First-principles data

When the In_Ga–Fᵢ pair in α-GaN (charge 0, spin 1/2, about C1 symmetry, nucleus: Ga with 4 N at 1.90 to 1.93 Å, 1.9 Å from the atom with the most spin) is calculated with HSE06 (remark: this charge is never the stable one; the isotropic part lacks core polarization), the smallest-magnitude principal value of the ⁶⁹Ga hyperfine tensor is -103 MHz, the ⁶⁹Ga principal hyperfine coupling constant (second largest in magnitude) is -107 MHz and the gallium-69 hyperfine parameter along the principal axis of strongest coupling is -110 MHz.
We ran HSE06 on vanadium replacing Ga in monoclinic Ga₂O₃ (charge +1, spin 1/2, on the Ga site with 6 O at a mean 2.00 Å, about Cs symmetry, nucleus: Ga with 6 O at 1.92 to 2.15 Å, 3.15 Å from the atom with the most spin, mean of 2 alike) (remark: the isotropic part lacks core polarization) and found that its smallest-magnitude principal value of the ⁶⁹Ga hyperfine tensor is 4.79 MHz, its ⁶⁹Ga principal hyperfine coupling constant (second largest in magnitude) is 4.80 MHz and its gallium-69 hyperfine parameter along the principal axis of strongest coupling is 6.56 MHz.